DFT results

AM05 run on Ca2Ni3CuSiGe [P3m1] finished: formation energy = -0.45 eV per atom
PET-MAD-S 1.6 (machine-learned potential) run on CaAl2 [R-3m] (remark: doubtful: it relaxed to a cell whose proportions differ from the given one's by over 8%) finished: formation energy = 0.10 eV per atom; vs experiment: CaAl2 (Fd-3m): formation enthalpy = -100 kJ/mol, or -0.346 eV/atom
MS-PBEl run on trigonal Cu2FeAlO4 [#164] (remark: doubtful: it includes the strain energy of another functional's geometry) finished: formation energy = -1.40 eV per atom
PBEsol run on trigonal SrRhO6Cl [#149] (remark: doubtful: two programs disagree under PBEsol) finished: formation energy = -0.76 eV per atom
r²SCAN run on InAl2As3 [Cc] finished: formation energy = -0.55 eV per atom
OFR2 run on PuSb [P4/mmm] finished: formation energy = -0.76 eV per atom; vs experiment: PuSb (Fm-3m): formation enthalpy = -150 kJ/mol, or -0.77732 eV/atom (298 K)
MACE-MPA-0 (machine-learned potential) run on orthorhombic MgGa2Te4 [#40] finished: formation energy = -0.50 eV per atom
HSE06 run on rhombohedral Y3BiO6 [#148] (remark: doubtful: it includes the strain energy of another functional's geometry) finished: formation energy = -3.06 eV per atom
PBEsol run on Cs2CrClBr5 [I4mm], spins ferromagnetic finished: formation energy = -1.36 eV per atom
N12 run on ZrSc5Ru8In2 [P2/m] finished: formation energy = -0.43 eV per atom
PBEsol run on tetragonal magnesium zirconium trioxide [#99] finished: formation energy = -2.87 eV per atom
PET-OMat-S (machine-learned potential) run on rhombohedral MnPd2Al4 [#166] finished: formation energy = -0.61 eV per atom
RPA@r²SCAN run on Ti3PtB4 [Pmmm] finished: formation energy = -0.99 eV per atom
LDA run on cubic BaSiCl6 [#225] finished: formation energy = -1.72 eV per atom
r²SCAN run on orthorhombic Cs2PbTe2 [#72] finished: formation energy = -0.98 eV per atom
PET-OMat-S (machine-learned potential) run on tetragonal TiTaGe [#129] finished: formation energy = -0.43 eV per atom
MACE-MPA-0 (machine-learned potential) run on tetragonal Ni3AlS4 [#121] finished: formation energy = -0.53 eV per atom
LAK run on monoclinic SrGaTaSe5 [#15] (remark: doubtful: it includes the strain energy of another functional's geometry) finished: formation energy = -1.05 eV per atom
LDA run on tetragonal Nb5CoZn4 [#123] finished: formation energy = -0.09 eV per atom
SCAN+rVV10 run on In5SbS9 [P31m] finished: formation energy = -0.69 eV per atom
PBEsol run on hexagonal Ca3Ta2O3S4 [#173] finished: formation energy = -2.16 eV per atom
SCAN run on cubic PtCuGaAl [#216] finished: formation energy = -0.62 eV per atom
MS2 run on monoclinic ordered In0.75Ga0.25PO4 [#5] (remark: doubtful: it includes the strain energy of another functional's geometry) finished: formation energy = -1.89 eV per atom
r²SCAN run on Zr4Pt7Ge6 [Im-3m] finished: formation energy = -0.76 eV per atom